Computed values

RPBE//rev-vdW-DF2 run on cleavage of CH3NC(CH2)NCH3* into CH3NCCH2* and CH3N* on IrSi(011) terminated by Si (axis convention b < a < c) (remark: not checked against measurements) finished: energy change of the surface reaction, each species adsorbed on its own = 0.19 eV
ωB97M-V//ωB97X-D3(BJ) run on reaction PtH⁻(g) → Pt(g) + H⁻(g) (remark: not checked against measurements; unsure, as CCSD(T) disagrees; includes a large, rough spin-orbit shift; a ground state's spin is unsure) finished: dissociation energy D_0 = 3.76 eV
ωB97M-V//ωB97X-D3(BJ) run on gaseous MoCl2(NCMe)2, name: bis(acetonitrile)dichloromolybdenum (remark: not checked against measurements) finished: vertical IP = 6.67 eV, IP_ad = 6.20 eV
GGA-PBEsol run on one Cu ad-atom on Cu(111) covered by 1.0 ML of pseudomorphic Zn (remark: the same calculation in r2SCAN+rVV10 missed its lab check on metal adatoms; the added element's arrangement is assumed) finished: adatom binding energy relative to the free atom (negative = bound) = -2.698 eV
r2SCAN+rVV10 with HSE06 band edges run on 2H-MoS2 in P63/mmc, interstitial Ni (remark: a lower state may be missing; less sure for a partly filled d or f shell) finished: (+1/0) CTL above the VBM = 0.19 eV, (+1/0) CTL below the CBM = 1.29 eV
RPA@PBEsol//r2SCAN+rVV10 run on AlCl3 on an initially clean (110) surface of In0.5Ga0.5As, molecular adsorption, coverage 0.69 nm⁻² (remark: not checked against measurements; the alloy is an ordered stand-in; counts from the monomer, though the vapour can be largely dimers) finished: adsorption energy E_ads (negative = exothermic) = -1.94 eV
r²SCAN run on amorphous InGaZnO4, In atom (bonded to 6 O; to 5 O without the defect; 3.86 Å from the defect) at interstitial H (charge -1; as H on metal; nearest metals In at 1.7 Å, Ga at 1.9 Å, Ga at 2.9 Å, In at 3.4 Å and In at 3.5 Å) (remark: such values missed their lab check, which had only other elements; a learned potential made the glass; usually not the lowest form at this charge) finished: nuclear quadrupole interaction constant C_Q(¹¹⁵In) = -190 MHz, η (EFG) = 0.33
r2SCAN+rVV10 run on SiBr4 on the 0.25 ML hcp-O (2×2) precovered Ru(0001) surface, molecular adsorption, coverage 0.99 nm⁻² (remark: at best metastable, as a reacted form is lower in r2SCAN+rVV10) finished: E_def(surface) = 0.42 eV, E_def(adsorbate) = 1.92 eV, adsorbate-surface interaction energy relative to the deformed fragments = -4.23 eV, dispersion component of the adsorption energy from the nonlocal correlation functional = -0.81 eV, ΔZPE of adsorption = 0.00 eV, maximum harmonic frequency of the adsorbate = 781 cm-1
r2SCAN+rVV10 run on substitutional Sn on the Al site at the 180° domain wall lying in the (10-10) plane of wurtzite AlN, zigzag IDB*, defect charge +1 e, 1 defect/93 Å² of domain wall, wall constrained to stay flat while moving (remark: not checked against measurements; uncorrected for its images' field, which can attract the wall) finished: Eb (wall step through the defect, easier direction) = 3.009 eV, Eb (wall step through the defect, harder direction) = 3.086 eV, ΔE_barrier for the DW to pass the defect, overall, easier direction = 3.219 eV, Ea for domain-wall motion past the defect (overall, hard direction) = 3.234 eV
ωB97M-V//ωB97X-D3(BJ) run on gaseous SO2H2, name: dihydridodioxosulfur finished: O 2p weight in the hole orbital created by vertical ionization = 64 %, H 1s weight in the hole orbital created by vertical ionization = 32 %, ionized-orbital character not attributable to occupied free-atom shells (vertical ionization) = 4 %, r_rms (ionized orbital, vertical ionization) = 1.6 Å
HSE run on sapphire (alumina), copper atom occupying an aluminum lattice site (Cu_Al), charge-neutral, N↑ − N↓ = 2 finished: Cu–O distance to the 3 nearest O neighbors = 1.92 Å, Cu–O bond-stretching force constant (3 nearest O neighbours) = 7.5 eV/Å², copper–oxygen separation for the 4th to 6th closest neighbouring oxygen atoms = 2.00 Å, k_stretch(Cu–O) for the 4th–6th nearest O = 4.1 eV/Å²
r²SCAN run on amorphous In-Zn oxide (In:Zn = 1:3), Zn atom (bonded to 4 O; 2.53 Å from the defect) at interstitial H (charge -1; as a hydroxyl; nearest metals Zn at 2.4 Å, Zn at 2.5 Å, Zn at 2.6 Å, Zn at 2.6 Å and Zn at 2.7 Å) (remark: such values missed their lab check; a learned potential made the glass; it may ionize in a larger cell; metals trap two of the electrons, and in HSE06 such forms are almost never as stable as charge +1) finished: ⁶⁷Zn quadrupolar coupling constant C_Q = -16.3 MHz, η (EFG) = 0.85
r²SCAN run on Si in Fd-3m, (311) surface, 18.0 Å slab, relaxed in the 1×1 cell, cut between atomic planes 0.41 Å apart, for the Si atom 0.31 Å below the outermost atom finished: atomic displacement along the outward surface normal from the bulk-truncated position = 0.14 Å, in-plane displacement from the bulk position = 0.09 Å, Bader charge = -0.01 e, nearest-neighbor Si-Si distance = 2.359 Å
PBEsol ΔSCF on HSE06+D3(BJ) geometries run on amorphous HfO2 on monolayer WSe2, Se atom (bonded to 3 W at 2.52 to 2.56 Å; 3.0 Å from the defect's centre; 1.8 Å into the monolayer WSe2 from the interface) at a Se vacancy (charge -2; 1.6 Å into the monolayer WSe2 from the interface) in a stack (remark: atoms' shifts narrowly missed their lab check; one small model of the interface) finished: Se 3d core-level shift relative to the same atom in the defect-free structure = -0.66 eV, initial-state Se 3d binding energy shift relative to the same atom in the defect-free structure = -0.68 eV, final-state term of ΔEB(Se 3d) relative to the same atom in the defect-free model = 0.02 eV
r2SCAN+rVV10 run on monoclinic HfO2(-111) fluorinated to 18.3 F atoms/nm², O atom (bonded to Ru, and to Hf of the surface) of intact adsorbed RuO4, θ = 0.76 nm⁻² (remark: the surface is metastable, as it has a lower form; a bond of the surface opens) finished: O–Ru bond length = 1.72 Å, bond length between adsorbate O and surface Hf = 2.33 Å, z coordinate relative to the highest non-hydrogen atom of the slab without adsorbate = 0.1 Å
r2SCAN with HSE06 band edges run on C-type yttrium oxide, sodium atom occupying an yttrium lattice site (Na_Y), site 8a, first shell 6 × O at 2.28 Å on average, in the dopant's best-case growth limit, with Na at -1.98 eV and Y at -8.04 eV versus their elemental reference phases (remark: not checked against measurements) finished: E_form at the VBM (q = +1) = 3.15 eV, E_form at the VBM (q = -2) = 6.05 eV, midgap formation energy = 0.40 eV